Simulation summary

Compound & Space group & Theory & L* & Redness (a*) & b* & CIELAB chroma C* \\
\hline
Y2MgPt4Ga3 & P-4m2 & r2SCAN & 77 & 3 & 15 & 15 \\